Computed values

| Formula | Case | Functional | Remark | Result |
|---|---|---|---|---|
| F-43m InP host with mercury incorporated at 3.12% of the indium lattice positions (6.1×10²⁰ cm⁻³) | non-SOC calculation, ordered array of charge-neutral dopants, undoped r2SCAN+rVV10 cell parameters | TASK on r2SCAN geometries | the same calculation in HSE06 missed its lab check | computed ΔEg (undoped host, same hole density, jellium background) 0.015 eV; blue shift of the absorption edge of the undoped host at the same hole concentration in jellium 0.343 eV; hole optical mass in the jellium-doped pure host at equal carrier density 0.500 m₀; unscreened plasma energy Ep of the host crystal with the same hole density compensated by jellium instead of dopant ions 1.30 eV |
| F-43m AlSb host with zinc incorporated at 1.56% of the aluminum lattice positions (2.7×10²⁰ cm⁻³) | non-SOC calculation, ordered array of charge-neutral dopants, undoped r2SCAN+rVV10 cell parameters | LAK on r2SCAN geometries | the same calculation in HSE06 missed its lab check | computed ΔEg (undoped host, same hole density, jellium background) 0.007 eV; hole optical mass in the jellium-doped pure host at equal carrier density 0.406 m₀; unscreened plasma energy Ep of the host crystal with the same hole density compensated by jellium instead of dopant ions 0.954 eV |